First-principles data

ZrTiZnGa (space group I-4m2), Sc substituting for Zr, 1 in 8 by hybrid DFT (HSE06) => electronic density of states near the Fermi level (within about 0.4 eV) 0.591 states/eV per atom
Mg3Y4Bi (space group R-3m), (11-20) surface, 5.3 Å film by DFT-PBEsol => surface energy per unit area 0.93 J/m2
(100)-oriented FePt2Ni8 surface (space group #12), 12.3 Å film by HISS (remark: doubtful: it includes the strain energy of another functional's geometry) => surface energy per unit area 1.44 J/m2
(010)-oriented BaPtBi3 surface (space group #31), 13.1 Å film by DFT-PBEsol => electronic density of states near the Fermi level (within about 0.2 eV) 0.452 states/eV per atom
ScCuSSe (space group C2/m) by r2SCAN+D3(BJ) => theoretical band gap 0.94 eV
TaCu3Zn2 (space group #123), Hf_Ta, 1 in 4 by DFT (r2SCAN) => a 2.845 angstrom, lattice parameter c 9.902 angstrom, average distance from the dopant site to its 12 nearest neighbors 2.801 angstrom, relative change in volume per atom 1.082 %
In6PAs5 (space group #8) by SCAN (remark: doubtful: the gap is so narrow that the bands may be crossed or inverted) => theoretical band gap 0.03 eV
Ca2CoNaN (space group #123) by DFT-PBEsol => volume 18.8 A^3/atom
(010)-oriented Mg2Zn2Se3Te surface (space group #8), 8.3 Å film by MACE-MPA-0 (machine-learned potential) => surface energy per unit area 0.32 J/m2
MgZr3N4 (space group #139), As_N (next to 2 Mg and 4 Zr), 1 in 20 by r2SCAN+SOC (remark: doubtful: it includes the strain energy of another functional's geometry) => ΔE_sub 4.40 eV
Ta8ScV15 (space group #166) by TPSS => electronic density of states near the Fermi level (within about 0.4 eV) 1.327 states/eV per atom
kesterite Cu2ZnGeTe4, Ta_Cu (site 2 of 2), 1 in 8 by r2SCAN+D3(BJ) (remark: doubtful: the cell isn't fully relaxed) => ΔE_sub 2.14 eV
ZrNb2N3 (space group #155), neutral C_i, 48-atom cell, from the pure elements by AM05 (remark: doubtful: it includes the strain energy of another functional's geometry) => defect formation energy 4.42 eV
(110)-oriented LaYRhCu surface (space group #216), 9.9 Å film by hybrid DFT (HSE06) => WF 2.72 eV
Mg2Si (space group P4/nmm), neutral O interstitial, 24-atom cell, Mg-rich by mBEEF (remark: doubtful: it includes the strain energy of another functional's geometry) => defect formation energy -4.00 eV
Ta3WTi2C6 (space group #2), neutral W_Ti, 24-atom cell by DFT (r2SCAN) => average displacement of first-nearest-neighbor atoms away from the defect site 0.001 angstrom, largest displacement of a host atom 0.116 angstrom
Pd2AgCuIn (space group #160) by optPBE-vdW => electronic density of states near the Fermi level (within about 0.4 eV) 0.510 states/eV per atom
Fr2AgBiCl6 (space group Fm-3m), neutral Fr vacancy, 30-atom cell, from the pure elements by PET-MAD-S 1.6 (machine-learned potential) => defect formation energy 2.99 eV
magnesium cyanamide (space group #62), S_N (site 2 of 2), 1 in 16 by SevenNet-0 (machine-learned potential) => ΔE_sub 1.32 eV
La2YGaN (space group #123), neutral Y_i, 30-atom cell by hybrid DFT (HSE06) => electronic density of states near the Fermi level (within about 0.4 eV) 0.409 states/eV per atom
Rb2KNb3O9 (space group #156) by MACE-MPA-0 (machine-learned potential) => volume 14.2 A^3/atom
AgMnSnSe4 (space group #74), neutral V_Mn, 28-atom cell by DFT (r2SCAN) => electronic density of states near the Fermi level (within about 0.4 eV) 0.378 states/eV per atom, degree of spin polarisation around E_F 18.19 %, total spin magnetic moment of the cell 9.076 μ_B, largest on-site spin moment 3.560 μ_B
Ca2CoC (space group #122), Ba_Ca, 1 in 12 by MACE-MPA-0 (machine-learned potential) => ΔE_sub 0.55 eV
ZrSnPt2S8 (space group #156) by r2SCAN0 => theoretical largest gap near E_F 1.683 eV, theoretical HOMO-LUMO energy gap ΔE_HL 1.683 eV